Computed values

When a neutral missing nitrogen atom (Va_N) (next to 3 Nb and 3 V) in Nb3V2C2N3 in #156 (40-atom cell, from the pure elements) is calculated with HSE06 (remark: doubtful: it includes the strain energy of another functional's geometry), the formation energy is 3.19 eV.
When a neutral missing barium atom (v_Ba) (12-fold site) in Ba3Sc2Sb4 in #12 (36-atom cell, from the pure elements) is calculated with r2SCAN, the formation energy is 3.56 eV.
We ran PBEsol on the neutral aluminum self-interstitial (Al_i) in In3AlPAs3 in #6 (32-atom cell, from the pure elements) and found that its formation energy is 2.60 eV.
When a neutral missing iridium atom (v_Ir) in W2IrRh in #139 (32-atom cell, from the pure elements) is calculated with MS-PBEl (remark: doubtful: it includes the strain energy of another functional's geometry), the formation energy is 4.35 eV.
We ran PET-OMAD-S (machine-learned potential) on a neutral tin-on-silver antisite (Sn_Ag) in AgSn5 in #69 (24-atom cell, Sn-rich) (remark: doubtful: it relaxed to a cell whose proportions differ from the given one's by over 8%) and found that its formation energy is 0.55 eV.
When a neutral missing indium atom (v_In) (site 2 of 5) in Ca3YIn12 in #123 (32-atom cell, from the pure elements) is calculated with PBEsol, the formation energy is 1.14 eV.
We ran r2SCAN on a neutral missing germanium atom (v_Ge) (4-fold site) in La2Rh4Ge3Si in #115 (40-atom cell, from the pure elements) and found that its formation energy is 1.66 eV.
We ran r2SCAN on a neutral lead-on-polonium antisite (Pb_Po) in rock-salt PbPo (32-atom cell, Po-rich) and found that its formation energy is 2.68 eV.
When a neutral missing nitrogen atom (v_N) (site 2 of 4) in ordered Zr0.625Ti0.375N in #35 (32-atom cell, from the pure elements) is calculated with PBEsol, the formation energy is 3.01 eV.
We ran SevenNet-l3i5+D3(BJ) (machine-learned potential) on a neutral fluorine interstitial (F_i) in ordered InSe0.875S0.125 in #156 (48-atom cell, from the pure elements) and found that its formation energy is -2.79 eV.
When a neutral missing nickel atom (v_Ni) (8-fold site) in Ni5Ge3 in #193 (32-atom cell, Ni-rich) is calculated with HSE06 (remark: doubtful: it includes the strain energy of another functional's geometry), the formation energy is 0.69 eV.
When a neutral missing gold atom (v_Au) (site 1 of 4) in Pd3Au8 in #12 (33-atom cell, Au-rich) is calculated with MACE-MPA-0 (machine-learned potential), the formation energy is 0.89 eV.
When a neutral germanium-on-tin antisite (Ge_Sn) (site 4 of 7) in ordered Sn0.4375Ge0.5625 in #1 (32-atom cell, Sn-rich) is calculated with PET-OMat-S (machine-learned potential), the formation energy is -0.14 eV.
We ran PET-MAD-S 1.6 (machine-learned potential) on a neutral Rh-on-Ge antisite in CaPdRhGe2 in I-4m2 (25-atom cell, from the pure elements) and found that its formation energy is 1.08 eV.
When the neutral ruthenium self-interstitial (Ru_i) in LaRuSn in #12 (36-atom cell, from the pure elements) is calculated with rev-vdW-DF2 (remark: doubtful: it includes the strain energy of another functional's geometry), the formation energy is 2.23 eV.
We ran PBEsol on a neutral missing molybdenum atom (v_Mo) in MoPt7 in #139 (40-atom cell, Pt-rich) and found that its formation energy is 0.00 eV.
When a neutral missing silver atom (v_Ag) in Y3Ag2Si4 in #12 (27-atom cell, from the pure elements) is calculated with PET-OMAD-S (machine-learned potential), the formation energy is 0.83 eV.
When a neutral missing tantalum atom (v_Ta) (site 1 of 3) in Ta5Mo4Fe in #123 (40-atom cell, from the pure elements) is calculated with r2SCAN, the formation energy is 5.01 eV.
We ran vdW-DF-cx on a neutral missing antimony atom (v_Sb) in SrCu2SnSb2 in #164 (24-atom cell, from the pure elements) (remark: doubtful: it includes the strain energy of another functional's geometry) and found that its formation energy is 2.65 eV.
When a neutral missing thallium atom (v_Tl) in CaTl2Br4 in #2 (35-atom cell, from the pure elements) is calculated with PBEsol, the formation energy is 2.18 eV.
When a neutral missing germanium atom (v_Ge) (next to 3 Ge and 1 Si) in ordered Ge0.75Si0.25 in #59 (32-atom cell, Si-rich) is calculated with optB86b-vdW (remark: doubtful: it includes the strain energy of another functional's geometry), the formation energy is 2.70 eV.
We ran SevenNet-0 (machine-learned potential) on a neutral vanadium-on-chromium antisite (site 3 of 3) in V3Cr5 in #65 (32-atom cell, V-rich) and found that its formation energy is -0.07 eV.
We ran PBEsol on a neutral missing gallium atom (v_Ga) in In2GaAlAs4 in #115 (32-atom cell, from the pure elements) and found that its formation energy is 3.13 eV.
We ran MACE-MPA-0 (machine-learned potential) on the neutral iridium self-interstitial (Ir_i) in Y4RuIr2 in #166 (28-atom cell, from the pure elements) and found that its formation energy is -0.80 eV.
We ran rSCAN on a neutral Sr vacancy (site 2 of 2) in SrBiO3 in R3 (30-atom cell, from the pure elements) (remark: doubtful: it includes the strain energy of another functional's geometry) and found that its formation energy is 7.77 eV.
We ran r2SCAN+D4 on a neutral Au-on-Cs antisite in CsAuTe in Pmma (24-atom cell, from the pure elements) and found that its formation energy is 3.05 eV.
We ran vdW-DF-cx on a neutral missing chlorine atom (v_Cl) in Cs2TeCl4Br2 in #139 (36-atom cell, from the pure elements) (remark: doubtful: it includes the strain energy of another functional's geometry) and found that its formation energy is 2.54 eV.
We ran PBEsol on a neutral rhodium-on-zinc antisite (Rh_Zn) (next to 4 Cu, 2 Rh and 6 Zn) in RhCu2Zn5 in #12 (32-atom cell, from the pure elements) (remark: doubtful) and found that its formation energy is 0.01 eV.
When a neutral Al vacancy (site 3 of 4) in GaAlTeSe in P3m1 (48-atom cell, from the pure elements) is calculated with LDA (remark: doubtful: it includes the strain energy of another functional's geometry), the formation energy is 2.09 eV.
We ran PBEsol on a neutral nitrogen interstitial (N_i) in MoIr6Rh in #187 (24-atom cell, from the pure elements) and found that its formation energy is 2.43 eV.
When a neutral fluorine interstitial (F_i) in Bi3SbSe3Te3 in #8 (30-atom cell, from the pure elements) is calculated with mBEEF (remark: doubtful: it includes the strain energy of another functional's geometry), the formation energy is -1.89 eV.
We ran HSE06 on a neutral Ag-on-Al antisite in Ag6Al in R-3 (28-atom cell, Al-rich) (remark: doubtful: it includes the strain energy of another functional's geometry) and found that its formation energy is 0.34 eV.